Simulation summary

Calculations on Co15Pt5Cu7Ge (P-3m1) with r²SCAN (remark: the magnetic order is undecided) yield a net magnetic moment of 1.07 μB per atom. Calculations on Ti₅Te₈ (R3, #146) with GGA-PBEsol yield a net magnetic moment of 0.00 μB per atom. Calculations on BaSn2Bi (R-3m) with r2SCAN+rVV10 yield a net magnetic moment of 0.00 μB per atom. Calculations on LaNi₇Pt₄₈Zn₇Al (F4̄3m, #216) with r²SCAN (remark: the magnetic order is undecided) yield a net magnetic moment of 0.20 μB per atom. With r²SCAN, we obtain for La3GdO4Cl4 (Pmm2) (remark: the magnetic order is undecided) a net magnetic moment of 0.00 μB per atom. With r²SCAN, we obtain for RbLi₂TaSi₄O₁₂ (C2, #5) a net magnetic moment of 0.00 μB per atom. With r²SCAN, we obtain for ordered ScGa₀.₅Al₀.₅Te₃ (P2₁/m, #11) a net magnetic moment of 0.00 μB per atom. With r²SCAN, we obtain for Y₂IrGe (P2₁/m, #11) a net magnetic moment of 0.00 μB per atom. Calculations on Cs₄Na₃CaAsTe₃ (C2/m, #12) with HSE06+D3 yield a net magnetic moment of 0.00 μB per atom. Calculations on ordered In₀.₈Al₀.₂N (C222₁, #20) with r²SCAN yield a net magnetic moment of 0.00 μB per atom. Calculations on BaMg₄Te₄S (P2₁3, #198) with r2SCAN+rVV10 yield a net magnetic moment of 0.00 μB per atom. With HSE06+D3, we obtain for SrIn₂Se₄ (R3̄m, #166) a net magnetic moment of 0.00 μB per atom. Calculations on Cu₂GeTe₃ (Imm2, #44) with r²SCAN yield a net magnetic moment of 0.00 μB per atom. With r²SCAN, we obtain for Ta48Ge15Se (P1) a net magnetic moment of 0.00 μB per atom. With GGA-PBEsol, we obtain for Mg2VRh4Al (Fd-3m) a net magnetic moment of 0.00 μB per atom. With r2SCAN+rVV10, we obtain for TaTe2Cl6 (P-1) a net magnetic moment of 0.00 μB per atom. With r²SCAN, we obtain for CaTb3Y12N16 (P4/mmm) (remark: 4f moments left out) a net magnetic moment of 0.00 μB per atom. With r2SCAN+rVV10, we obtain for Ti₂CBr₂ (R3̄m, #166) a net magnetic moment of 0.00 μB per atom. Calculations on Cd₂PI (Pna2₁, #33) with r²SCAN yield a net magnetic moment of 0.00 μB per atom. Calculations on ordered Fe₂Ga₀.₅Al₂.₅ (Pmmm, #47) with r²SCAN yield a net magnetic moment of 0.00 μB per atom. Calculations on KZn₃InSe₅ (P2₁2₁2₁, #19) with r²SCAN yield a net magnetic moment of 0.00 μB per atom. With r2SCAN+rVV10, we obtain for GdAgMg₈Hg₂₂Te₃₂ (Cm, #8) (remark: the magnetic order is undecided) a net magnetic moment of 0.11 μB per atom. With r2SCAN+D4, we obtain for Hg₃Bi₂Sb₂ (R3m, #160) a net magnetic moment of 0.00 μB per atom. With r²SCAN, we obtain for Zr13Hg6N8 (P-3m1) a net magnetic moment of 0.00 μB per atom. Calculations on Mn2AlO6 (Pbcn) with r²SCAN yield a net magnetic moment of 0.56 μB per atom. With r²SCAN, we obtain for Zr₃₂N₄₃ (Cm, #8) a net magnetic moment of 0.00 μB per atom. With r²SCAN, we obtain for Rh3Pt4As8P6 (P21/c) a net magnetic moment of 0.00 μB per atom. Calculations on Cu₂CdSiS₄ (I4̄, #82) with r2SCAN+rVV10 yield a net magnetic moment of 0.00 μB per atom. With r2SCAN+rVV10, we obtain for Ga₂AlGe₃As₃O₁₈ (P4₂nm, #102) a net magnetic moment of 0.00 μB per atom. Calculations on Ra₄Nb₆O₁₃ (I4/mmm, #139) with GGA-PBEsol yield a net magnetic moment of 0.00 μB per atom. Calculations on RuIrSn₈ (C222, #21) with r²SCAN yield a net magnetic moment of 0.00 μB per atom. Calculations on Sr₃CrN₃ (P6₃/m, #176) with r²SCAN yield a net magnetic moment of 0.00 μB per atom.